{"formula": "tetragonal HfZr₂Ag", "sg": "P4/mmm, No. 123", "xc": "SevenNet-0 (machine-learned potential)", "remark": "doubtful: it relaxed to a cell whose proportions differ from the given one's by over 8%", "lowest ω_opt(Γ) (< 0 if imaginary) [cm-1]": 75.25}
{"formula": "monoclinic GaAl₄PAs₄", "sg": "Cm, No. 8", "xc": "DFT (PBEsol)", "lowest ω_opt(Γ) (< 0 if imaginary) [cm-1]": 67.88}
{"formula": "Mn3Au4", "sg": "I4/mmm", "xc": "PET-OMat-S (machine-learned potential)", "remark": "not the ground state", "lowest ω_opt(Γ) (< 0 if imaginary) [cm-1]": 54.61}
{"formula": "Co7Ga3", "sg": "C2/m", "xc": "DFT (r2SCAN)", "remark": "doubtful", "lowest ω_opt(Γ) (< 0 if imaginary) [cm-1]": 121.3}
{"formula": "hexagonal Mg₂CuAl", "sg": "P6₃/mmc, No. 194", "xc": "DFT (PBEsol)", "lowest ω_opt(Γ) (< 0 if imaginary) [cm-1]": 94.25}
{"formula": "orthorhombic BaMg₅Pt₂", "sg": "Immm, No. 71", "xc": "DFT (PBEsol)", "lowest ω_opt(Γ) (< 0 if imaginary) [cm-1]": 67.11}
{"formula": "RbAu2AsS4", "sg": "I222", "xc": "GAM", "lowest ω_opt(Γ) (< 0 if imaginary) [cm-1]": 30.48}
{"formula": "KCd2F5", "sg": "Immm", "xc": "DFT (PBEsol)", "lowest ω_opt(Γ) (< 0 if imaginary) [cm-1]": 38.91}
{"formula": "MgCdZn2O4", "sg": "I-4m2", "xc": "DFT (PBEsol)", "lowest ω_opt(Γ) (< 0 if imaginary) [cm-1]": 116.5}
{"formula": "monoclinic Y₂ScZr₃N₆", "sg": "C2/m, No. 12", "xc": "DFT (PBEsol)", "lowest ω_opt(Γ) (< 0 if imaginary) [cm-1]": 168.2}
{"formula": "tetragonal HfZrMo", "sg": "I4mm, No. 107", "xc": "DFT (PBEsol)", "lowest ω_opt(Γ) (< 0 if imaginary) [cm-1]": 94.49}
{"formula": "Mn2ZrWO8", "sg": "Cmmm", "xc": "SevenNet-0 (machine-learned potential)", "remark": "not the ground state", "lowest ω_opt(Γ) (< 0 if imaginary) [cm-1]": 68.21}